Sr2MnSbO6 (I4/m) by r2SCAN+U -> Mn local moment 3.34 Bohr magnetons
SrLaPt2Ga2 intermetallic (P-3m1) by r2SCAN -> real part of the dielectric constant at a wavelength of 633 nm -6.2, imaginary part of the dielectric constant at a wavelength of 633 nm 7.1
SrIr2In2 intermetallic (I4/mmm) by r2SCAN -> B_0 107 GPa
MgO6H12I8 (P-1) by r2SCAN+rVV10 -> O–H nearest-neighbor distance 0.97 angstrom, Mg–O nearest-neighbor distance 2.04 angstrom, H–I nearest-neighbor distance 2.55 angstrom
Sr6NiGa (Amm2) by r2SCAN -> V/N 43.0 Å³ per atom
K2UAs2Se6 (P-1) by r2SCAN+rVV10 -> energy separation to the next valence band of the same spin 0.00 eV
KSrCrO4 (potassium strontium chromium oxide) (Pnma) by HSE06 -> calculated direct band gap 2.09 eV
Mg2Pd8Se (magnesium palladium selenide) (Immm) by r2SCAN -> Pd 4d projected DOS at the Fermi level (states/eV per Pd atom) 0.28, Se 4p projected DOS at the Fermi level (states/eV per Se atom) 0.51